{"compound": "monoclinic ZrO2", "space_group": "P21/c", "system": "interstitial Mg", "method": "DFT-HSE06", "remark": "a lower state may be missing; a charge may not be stable; this method missed its lab check on levels", "E_ZPL (hole capture, initial charge +1) [eV]": 4.75, "Franck–Condon shift for hole capture at charge +1 [eV]": 0.93, "⟨ħω⟩ (h⁺ capture, initial q = +1) [meV]": 69, "lower bound on the electron–phonon coupling strength (Huang–Rhys S) for hole capture at defect charge +1": 13.4, "classical nonradiative hole-trapping barrier (defect charge +1 before capture) [eV]": 3.93, "luminescence band maximum for radiative capture of a hole by the defect with charge +1 [eV]": 3.82}
{"compound": "beta-Si3N4", "system": "Ce_Si center", "method": "r2SCAN with HSE06 band edges", "remark": "not checked against measurements", "E_ZPL (hole capture, initial charge -1) [eV]": 3.35, "Franck–Condon shift for hole capture at charge -1 [eV]": 0.61, "⟨ħω⟩ (h⁺ capture, initial q = -1) [meV]": 104, "lower bound on the electron–phonon coupling strength (Huang–Rhys S) for hole capture at defect charge -1": 5.8, "classical nonradiative hole-trapping barrier (defect charge -1 before capture) [eV]": 3.10, "emission FWHM at 300 K for hole capture in charge state -1 [eV]": 0.60}
{"compound": "ZnInGaO4", "space_group": "R3m", "system": "Bi on Zn's site", "method": "DFT-HSE06", "no-phonon line energy for electron trapping by the defect in charge state +2 [eV]": 1.92, "reorganisation energy λ for electron capture by a centre of charge +2 [eV]": 0.83, "average phonon energy for electron capture in charge state +2 [meV]": 65, "S (Huang–Rhys, lower bound) for e⁻ capture at q = +2": 12.6, "classical energy barrier to non-radiative electron capture by the defect in charge state +2 [eV]": 0.36, "emission peak energy for radiative electron capture in charge state +2 [eV]": 1.09}
{"compound": "4H-SiC", "system": "Cl_i center", "method": "DFT-HSE06", "remark": "a lower state may be missing; a charge may not be stable; this method missed its lab check on levels", "E_ZPL (hole capture, initial charge -1) [eV]": 2.91, "Franck–Condon shift for hole capture at charge -1 [eV]": 0.40, "⟨ħω⟩ (h⁺ capture, initial q = -1) [meV]": 85, "lower bound on the electron–phonon coupling strength (Huang–Rhys S) for hole capture at defect charge -1": 4.7, "classical nonradiative hole-trapping barrier (defect charge -1 before capture) [eV]": 3.97, "luminescence band maximum for radiative capture of a hole by the defect with charge -1 [eV]": 2.51}